DFT results

Q: What does r2SCAN+rVV10 with HSE06 band edges give for I-42d AgGaTe2(110) on I-42d CuInTe2(110) (remark: not checked against measurements)?
A: The valence band discontinuity ΔE_v (positive if higher in AgGaTe2) is -0.12 eV and the conduction band discontinuity ΔE_c (positive if higher in AgGaTe2) is 0.11 eV.